Simulation summary

Ba2Ir2Ga2B (barium iridium gallium boride) (#12), 193Ir Mössbauer effect | r²SCAN | isomer shift against Ir metal (Ir): 0.94 mm/s
Sc3Ta2C4 (scandium tantalum carbide) (#12) | r²SCAN | elastic constant (C46): 19.8 GPa
Sc4Zn intermetallic (#139) | r²SCAN | shear modulus: 37.3 GPa | Young's modulus: 93.4 GPa | Poisson ratio: 0.25 | density: 3.59 g/cm³ | hydrostatic bulk modulus: 63.0 GPa | universal anisotropy index: 1.4
MgTiSn4 intermetallic (#140) | r²SCAN | field gradient Vzz (Mg): -1.60 ×10²¹ V/m² | field gradient's asymmetry (Mg): 0.00 | quadrupole coupling size (Mg): 7.72 MHz | highest NQR line (Mg): 2.32 MHz | field gradient Vzz (Ti): 2.21 ×10²¹ V/m² | field gradient's asymmetry (Ti): 0.00